According to PBEsol+DMFT, strontium nickel copper phosphide (Sr2NiCuP2) (P-6m2) has a calculated energy gap of 0.00 eV.

According to HSE06 hybrid DFT, a sheet of C (P6/mmm) (1 layer) has a calculated energy gap of 0.00 eV. Experimentally, C (graphene) has a band gap of 0.0 eV (monolayer, large-area graphene, zero-gap).

At the HSEsol level, intermetallic CaY3Bi4(010) surface (P2/c) (8.8 Å film) shows a calculated energy gap of 0.00 eV.

According to HSE06 hybrid DFT, the (010) surface of CsHgBrI2 (P21/m) (16.8 Å film) has a calculated energy gap of 3.35 eV.

According to r2SCAN+rVV10, tin zinc selenide (SnZnSe2) (Pmn2_1) (remark: doubtful: so small a gap may close between the k-points) has a calculated energy gap of 0.04 eV.

At the B3LYP level, Sn2SiSe3S (Cm) shows a calculated energy gap of 1.74 eV.

According to HSE06 hybrid DFT, a sheet of GeTiSe3 (R-3) (2 layers) has a calculated energy gap of 0.66 eV.

At the HSE06 hybrid DFT level, the (10-10) facet of strontium platinum gallium germanide (Sr3PtGa3Ge2) (P-62m) (18.6 Å film) shows a calculated energy gap of 0.00 eV.